* interstitial oxygen in the subsurface region of stepped Ru(10-15), the most weakly bound atom of an adsorbed layer of 14.8 O atoms/nm² (15 per cell), with the others left on the surface, most stable site up to 2.15 Å deep: RPBE on rescaled rev-vdW-DF2 geometries (remark: the same calculation in rev-vdW-DF2 missed its lab check on pure metals) relative energy (on-surface oxygen taken as zero) 1.64 eV
* alpha-Al<sub>2</sub>O<sub>3</sub>, zirconium-zinc pair (Zr<sub>Al</sub>–Zn<sub>Al</sub>), charge -1, spin 1/2, about C1 symmetry, nucleus: Al with 6 O at 1.81 to 2.00 Å, 3.29 Å from the atom with the most spin: PBEsol on HSE06 geometries (remark: the isotropic part lacks core polarization) ²⁷Al isotropic hyperfine coupling constant 16.2 MHz, ²⁷Al anisotropic hyperfine constant b (A∥ = a + 2b) 0.77 MHz
* elementary step CH<sub>3</sub>C(CH<sub>2</sub>)NH<sub>2</sub>* → CH<sub>3</sub>C(CH)NH<sub>2</sub>* + H* at the Co/Si-terminated (110) surface of CoSi<sub>2</sub>: rev-vdW-DF2 breaking C-H bond distance at the TS 1.69 Å, magnitude of the imaginary vibrational wavenumber at the saddle point, slab kept rigid 762 1/cm, net charge on the adsorbate at the saddle point (Bader partitioning) -1.44 e, ZPE correction to the forward barrier -0.15 eV
* GaP, interstitial cobalt (Co<sub>i</sub>), in the lowest form on its migration path: hybrid DFT (HSE06) (remark: a rival form or path lies close; not checked against measurements) defect relaxation volume in charge state +1 at E<sub>F</sub> = E<sub>VBM</sub> 6.8 Å^3, trace of the relaxation volume tensor for q = +1, E<sub>F</sub> at the CBM 3.6 Å^3
* TaN (P-6m2), Fe migration by the vacancy mechanism, on Ta's site, paired with a vacancy of Ta: DFT (r2SCAN) (remark: not checked against measurements; activation energies built on it missed their lab check) migration barrier within the (001) plane 3.10 eV, upper bound on the barrier to 3D long-range migration, E<sub>m</sub> 4.40 eV, peak energy of the highest impurity–vacancy exchange step, measured from the most strongly bound impurity–vacancy pair 1.85 eV
* a-InGaZnO (In:Ga:Zn = 1:1:2), O atom (bonded to 2 In and 2 Zn at 2.01 to 2.21 Å), defect-free, quenched sample 8: LAK on r2SCAN geometries (remark: such values missed their lab check; a learned potential made the glass) ¹⁷O QCC (C_Q) 3.30 MHz
* OsAl (No. 221), free-standing (110) slab, 0.42 nm thick,, 2 atomic layers, 300 K, current along [1-10]: PBEsol on rescaled r2SCAN geometries (remark: not checked against measurements) Sharvin conductance per width G<sub>Sh</sub>/W at a Fermi-level offset of -0.2 eV 6.98 G₀/nm, Sharvin conductance per width G<sub>Sh</sub>/W at a Fermi-level offset of -0.1 eV 7.03 G₀/nm, Sharvin conductance per width G<sub>Sh</sub>/W at a Fermi-level offset of +0.1 eV 7.35 G₀/nm, Sharvin conductance per width G<sub>Sh</sub>/W at a Fermi-level offset of +0.2 eV 7.30 G₀/nm
* C (Fd-3m), Mg on C's site next to a vacancy of C, charge -1, spin 3/2, about C2h symmetry, nucleus: C with 3 C at 1.50 to 1.51 Å and 1 Mg at 2.06 Å, 2.77 Å from the atom with the most spin, mean of 2 alike: hybrid DFT (HSE06) (remark: the ground state is unsure) isotropic ¹³C hyperfine coupling constant 29.3 MHz, dipolar ¹³C hyperfine coupling constant T (A∥ = a<sub>iso</sub> + 2T) 9.26 MHz, N↑ − N↓ in the atom's Voronoi cell 0.240 electrons, spin-up minus spin-down s occupation in the atom's PAW sphere 0.017 electrons, local p-channel spin population (PAW-sphere projection) 0.149 electrons
* diffusion of the pair of substitutional Sn and a vacancy on Al sites along the (211) twin boundary in θ-CuAl2: DFT (r2SCAN) (remark: not checked against measurements; a lower path may exist) E<sub>m</sub> along [01-1] 1.07 eV, in-plane hopping barrier perpendicular to [01-1] 1.07 eV, lowest-direction migration energy relative to bulk 0.28 eV, migration barrier in the easiest direction minus the bulk's, plus the segregation energy -0.50 eV
* non-crystalline In-Ga oxide of metal composition In:Ga = 1:5, O atom (bonded to 1 In and 3 Ga; 2.82 Å from the defect) at an O vacancy (charge 0; the missing O was bonded to 3 Ga; nearest metals Ga at 1.5 Å, Ga at 2.0 Å, Ga at 2.1 Å, In at 3.5 Å and Ga at 3.7 Å): LAK on r2SCAN geometries (remark: such values missed their lab check; a learned potential made the glass) ¹⁷O QCC (C_Q) 4.08 MHz
* gaseous SiCl3(OAc), name: (acetato)trichlorosilane: binary-encounter-Bethe (BEB) theory on G0W0 levels//ωB97X-D3(BJ) (remark: not checked against measurements) total electron-impact ionization cross section at 12 eV 0.0470 Å², total electron-impact ionization cross section at 15 eV 1.65 Å², total electron-impact ionization cross section at 20 eV 5.98 Å², total electron-impact ionization cross section at 30 eV 12.5 Å², total electron-impact ionization cross section at 50 eV 18.2 Å², total electron-impact ionization cross section at 70 eV 19.5 Å²
* NbSi<sub>2</sub> (No. 180), isolated [2-1-10] wire in vacuum, 1.08 nm in diameter,, 30 atoms per repeat, as Nb10Si20: PBEsol + non-self-consistent spin-orbit coupling on rescaled r2SCAN geometries (remark: partly reconstructed from the ideal cut; functionals differ widely on its moments; its moments gain little, and may vanish with more k-points) N(E<sub>F</sub>) 0.492 states/(eV atom)